DFT results

ωB97M-V//PBE0-D3(BJ) in PySCF gives the gas-phase reaction InH2(OMe) → InH3 + HCHO (remark: not checked against measurements) a reaction enthalpy at 298 K of 117.9 kJ mol⁻¹. HSE06 on r²SCAN geometries predicts that an O atom (bonded to 1 Ga and 2 Zn at 1.84 to 1.95 Å) in amorphous In-Ga-Zn oxide (In:Ga:Zn = 1:3:2) (defect-free, quenched sample 5) (remark: such values missed their lab check; a learned potential made the glass) has a ¹⁷O C_Q of 3.94 MHz.